1. InAuNiSn [P3m1], neutral Sn vacancy (site 2 of 3), 36-atom cell: HISS density of states within about 0.4 eV of the Fermi level 0.310 states/eV per atom